DFT results

tetragonal YSc$_{8}$ intermetallic (I4/mmm), (110) facet, thickness t = 13.8 Å by DFT (r2SCAN) -> vacuum work function 2.82 eV
tetragonal ordered Hf$_{0.5}$Zr$_{2.5}$Ru$_{2}$ (P4/mmm), (110) facet, thickness t = 4.6 Å by optB88-vdW -> vacuum work function 4.19 eV
tetragonal LaAuCuGa$_{2}$ intermetallic (P4/nmm), (110) facet, thickness t = 4.3 Å by DFT (PBEsol) -> vacuum work function 4.02 eV
NbRuAu (Cmcm), (100) surface, 4.6 Å film by DFT (PBEsol) -> vacuum work function 4.51 eV
orthorhombic YPtAg intermetallic (Cmcm), (010) facet, thickness t = 4.8 Å by DFT (r2SCAN) -> vacuum work function 2.61 eV
monoclinic Ti$_{2}$W$_{2}$C$_{3}$ (titanium tungsten carbide) (C2/m), (110) facet, thickness t = 8.7 Å by hybrid DFT (HSE06) -> vacuum work function 3.18 eV
tetragonal Hf$_{2}$Zr$_{2}$NbN$_{5}$ (hafnium zirconium niobium nitride) (I4mm), (110) facet, thickness t = 6.7 Å by hybrid DFT (HSE06) (remark: doubtful) -> vacuum work function 2.11 eV
tetragonal Ir$_{8}$Al intermetallic (I4/mmm), (001) facet, thickness t = 5.8 Å by DFT (PBEsol) -> vacuum work function 5.43 eV
NbMo$_{2}$Se$_{4}$Te$_{2}$, $\mathrm{Bi_{Mo}}$ (next to 6 Se) in a sheet, 1 in every 6 substituted by N12 -> vacuum work function 4.88 eV
Mg4Zr5 (I4/mmm), (100) surface, 14.1 Å film by DFT (LDA) -> vacuum work function 3.53 eV
orthorhombic Au$_{3}$In$_{2}$Bi intermetallic (Cmcm), (010) facet, thickness t = 11.5 Å by hybrid DFT (HSE06) -> vacuum work function 4.01 eV
Ti2InN (R3m), (11-20) surface, 4.6 Å film by hybrid DFT (HSE06) -> vacuum work function 3.75 eV
tetragonal BaAg$_{2}$GaSn intermetallic (P4/nmm), (100) facet, thickness t = 11.8 Å by DFT (PBEsol) -> vacuum work function 3.60 eV
Ti2NbIn (Cmcm), (001) surface, 7.1 Å film by hybrid DFT (HSE06) -> vacuum work function 4.30 eV
Ca6Sn2O (P-3m1), (10-11) surface, 12.3 Å film by hybrid DFT (HSE06) -> vacuum work function 3.07 eV
orthorhombic CoPt$_{5}$ intermetallic (Cmmm), (010) facet, thickness t = 11.6 Å by N12 -> vacuum work function 5.23 eV